First-principles data

[r2SCAN+rVV10] α-cristobalite SiO2(101) with 4.9 single silanols per nm², reaction O-H* + ZrCp(NMe2)3 → O-Zr(NMe2)3* + CpH (first ligand exchange), 1.63 nm² cell (remark: this method missed its lab check on barriers; a barrierless path may exist; a higher saddle may lie on the way; includes a rearrangement after desorption): overall barrier for reaction and desorption, taken as the largest uphill energy difference from any earlier to any later state = 0.83 eV
[RPBE//r2SCAN+rVV10] fluorinated α-Al2O3 (0001) surface with an F coverage of 15.3 nm⁻², ligand transfer F* + CH3COCl → Cl* + CH3COF, which hands Cl to a top Al atom (originally bonded to 3 O and 3 F), 1.37 nm² cell (remark: r2SCAN+rVV10 missed its lab check on barriers; a higher saddle may lie on the way; a surface atom is also pulled from its site; the product has a lower form; the products lie above the transition state; the saddle covers only part of the step): effective barrier including desorption, defined as the largest rise from any state to a later state = 2.04 eV